We ran r²SCANh on MgBe15Si16As16P16 (P1) and found that its calculated band gap with spin-orbit coupling is 1.76 eV, its density is 3.33 g/cm³ and its energy above competing phases is 16 meV/atom. When SrMg$_{15}$Te$_{8}$S$_{8}$ (C2) is calculated with HSEsol, the calculated band gap with spin-orbit coupling is 3.04 eV, the density is 3.24 g/cm³ and the energy above competing phases is 91 meV/atom. We ran HSEsol on In7GaAs8S32 (I-4) and found that its calculated band gap with spin-orbit coupling is 2.94 eV, its density is 3.44 g/cm³ and its energy above competing phases is 75 meV/atom. When Sr$_{24}$Sn$_{3}$SiO$_{32}$ (Pm$\bar{3}$m) is calculated with r²SCANh, the calculated band gap with spin-orbit coupling is 3.14 eV, the density is 4.89 g/cm³ and the energy above competing phases is 89 meV/atom. When Sr15CaIn16O40 (P1) is calculated with r²SCANh, the calculated band gap with spin-orbit coupling is 2.21 eV, the density is 5.74 g/cm³ and the energy above competing phases is 52 meV/atom. When TiMo$_{7}$S$_{16}$ (Cm) is calculated with HSE06, the calculated band gap with spin-orbit coupling is 0.00 eV. When Ag$_{8}$Ga$_{8}$Te$_{7}$SeS$_{8}$ (P1) is calculated with HSEsol, the calculated band gap with spin-orbit coupling is 1.49 eV, the density is 5.58 g/cm³ and the energy above competing phases is 28 meV/atom. We ran HSEsol on La$_{15}$Mo$_{8}$SbO$_{48}$ (Cm) and found that its calculated band gap with spin-orbit coupling is 3.86 eV, its density is 5.55 g/cm³ and its energy above competing phases is 83 meV/atom. When Sr24Sb8(BSeO2)(BO3)7 (Amm2) is calculated with r²SCANh, the calculated band gap with spin-orbit coupling is 2.84 eV, the density is 4.33 g/cm³ and the energy above competing phases is 46 meV/atom. We ran r²SCANh on BiSc$_{15}$W$_{16}$N$_{48}$ (R3) and found that its calculated band gap with spin-orbit coupling is 1.57 eV, its density is 8.05 g/cm³ and its energy above competing phases is 86 meV/atom. When Zn$_{8}$Sn$_{15}$GeO$_{40}$ (Cm) is calculated with r²SCANh, the calculated band gap with spin-orbit coupling is 2.61 eV, the density is 6.13 g/cm³ and the energy above competing phases is 96 meV/atom. When Ba24ZrSn7O40 (I-4m2) is calculated with HSE06, the calculated band gap with spin-orbit coupling is 3.03 eV, the density is 6.06 g/cm³ and the energy above competing phases is 110 meV/atom.